With GLLB-SC, we obtain for Ba2HfZrO6 (P4/mmm) (remark: doubtful) a hole conductivity effective mass (directional harmonic mean) of 1.641 m₀.

With r²SCAN, we obtain for Sc<sub>2</sub>O<sub>2</sub>Se (No. 119) a hole conductivity effective mass (directional harmonic mean) of 1.348 m₀.

Calculations on InAlO3 (P63/mmc) (-2% biaxial strain in the (0001) plane) with GGA-PBEsol yield a hole conductivity effective mass (directional harmonic mean) of 1.586 m₀, a strain energy of 9.646 meV/atom and a mean biaxial stress (tension positive) of -7.338 GPa.

With GGA-PBEsol, we obtain for YSc<sub>2</sub>GaN<sub>4</sub> (No. 12) (uniaxial strain ∥ [001]: -2.4%) (remark: doubtful: the gap is so narrow that the bands may be inverted) a hole conductivity effective mass (directional harmonic mean) of 0.225 m₀.

Calculations on GeSi<sub>2</sub> (No. 8) (at 6 gigapascals) with mBJ yield a hole conductivity effective mass (directional harmonic mean) of 0.256 m₀.

Calculations on CdGaAlSe<sub>4</sub> (No. 82) with r²SCAN+D4 yield a hole conductivity effective mass (directional harmonic mean) of 0.970 m₀.

With MS2, we obtain for LiGaC (P63/mmc) a hole conductivity effective mass (directional harmonic mean) of 0.317 m₀, a shear modulus (VRH average) of 42.73 GPa, a VRH-averaged elastic modulus E of 108.8 GPa, an elastic modulus C<sub>11</sub> of 277.6 GPa and an elastic modulus C<sub>12</sub> of 169.9 GPa.

Calculations on thortveitite-type Ca<sub>2</sub>As<sub>2</sub>O<sub>7</sub> (No. 12) with GGA-PBEsol (remark: doubtful) yield a hole conductivity effective mass (directional harmonic mean) of 1.970 m₀.

With LDA, we obtain for Sc<sub>3</sub>YB<sub>2</sub>N<sub>6</sub> (No. 8) (-3% (100) biaxial strain, out-of-plane dimension fixed) a hole conductivity effective mass (directional harmonic mean) of 1.428 m₀.

With r²SCAN+D3(BJ)-ATM, we obtain for SrCaZrTiO6 (P-42c) (remark: doubtful) a hole conductivity effective mass (directional harmonic mean) of 1.464 m₀.

Calculations on MgZnAl4O8 (F-43m) (+1.5% biaxial strain in the (111) plane) with GGA-PBEsol yield a hole conductivity effective mass (directional harmonic mean) of 1.024 m₀, a strain energy of 5.263 meV/atom and a mean biaxial stress (tension positive) of 6.141 GPa.

With GGA-PBEsol, we obtain for Ba3ZrTi2O9 (P4/mmm) (-3.6% biaxial strain in the (001) plane) a hole conductivity effective mass (directional harmonic mean) of 1.520 m₀, a strain energy of 44.16 meV/atom and a mean biaxial stress (tension positive) of -15.64 GPa.

Calculations on TiO<sub>2</sub> (No. 180) with TPSS (remark: doubtful) yield a hole conductivity effective mass (directional harmonic mean) of 1.716 m₀. Experiment gives TiO2 (anatase, I41/amd) a hole mass of 0.8 m_e.

Calculations on W2Mo2Se7Te (P3m1) (-1.5% biaxial strain in the (0001) plane) with GFN1-xTB (tight binding) (remark: doubtful) yield a hole conductivity effective mass (directional harmonic mean) of 0.700 m₀.

Calculations on ordered Sc<sub>0.6</sub>Al<sub>0.4</sub>N (No. 71) (applied [100]–[001] shear of +4.5%) with GGA-PBE yield a hole conductivity effective mass (directional harmonic mean) of 0.418 m₀.

Calculations on Pb2HfSnO6 (I4mm) with GGA-PBE yield a hole conductivity effective mass (directional harmonic mean) of 0.666 m₀.

With rev-vdW-DF2, we obtain for SnZnO<sub>2</sub> (No. 99) (remark: doubtful) a hole conductivity effective mass (directional harmonic mean) of 1.853 m₀.

Calculations on Cs2LaYZn2Te6 (C2/m) (+2% uniaxial strain along [001], other dimensions held) with GGA-PBE yield a hole conductivity effective mass (directional harmonic mean) of 0.430 m₀, a strain energy of 2.289 meV/atom and a uniaxial tensile stress (negative in compression) of 0.915 GPa.

With PBE+D3(BJ), we obtain for ZrSnS3Se (P3m1) a hole conductivity effective mass (directional harmonic mean) of 0.311 m₀.

Calculations on Ga<sub>2</sub>B<sub>2</sub>N<sub>3</sub>As (No. 25) (at 2 gigapascals) with GLLB-SC (remark: doubtful) yield a hole conductivity effective mass (directional harmonic mean) of 0.405 m₀.

Calculations on BaSrTi<sub>2</sub>O<sub>6</sub> (No. 123) (applied [110]–[001] shear of +2.25%) with GGA-PBEsol (remark: doubtful) yield a hole conductivity effective mass (directional harmonic mean) of 1.167 m₀.

With revPBE, we obtain for ZrSiC2 (P63mc) (-2% biaxial strain in the (0001) plane) a hole conductivity effective mass (directional harmonic mean) of 0.591 m₀.

With SCAN, we obtain for Bi<sub>3</sub>SbS<sub>6</sub> (No. 160) a hole conductivity effective mass (directional harmonic mean) of 0.318 m₀.

Calculations on Y<sub>2</sub>BiAlO<sub>6</sub> (No. 225) with GGA-PBE (remark: doubtful) yield a hole conductivity effective mass (directional harmonic mean) of 1.432 m₀.

With PBE+D3(BJ), we obtain for LaOI (No. 129) a hole conductivity effective mass (directional harmonic mean) of 0.675 m₀.

Calculations on Al2CS (R3m) with PBE+D4 yield a hole conductivity effective mass (directional harmonic mean) of 0.483 m₀.

Calculations on HfSi<sub>3</sub>O<sub>8</sub> (No. 10) with GGA-PBEsol yield a hole conductivity effective mass (directional harmonic mean) of 1.608 m₀.

Calculations on Pb<sub>2</sub>TiSnO<sub>6</sub> (No. 38) with GGA-PBEsol yield a hole conductivity effective mass (directional harmonic mean) of 0.560 m₀.

Calculations on ScLuO<sub>3</sub> (No. 155) with GGA-PBE (remark: doubtful) yield a hole conductivity effective mass (directional harmonic mean) of 1.739 m₀.

With GGA-PBEsol, we obtain for Mg<sub>2</sub>TiGeO<sub>6</sub> (No. 146) (under biaxial strain of +3.6% in the (0001) plane) a hole conductivity effective mass (directional harmonic mean) of 1.092 m₀, a strain energy of 30.99 meV/atom and a mean biaxial stress (tension positive) of 13.58 GPa.

With LDA, we obtain for ordered In<sub>0.75</sub>Al<sub>0.25</sub>N (No. 6) a hole conductivity effective mass (directional harmonic mean) of 0.178 m₀.

With revTPSS, we obtain for BiSc<sub>2</sub>AlO<sub>6</sub> (No. 146) a hole conductivity effective mass (directional harmonic mean) of 2.442 m₀.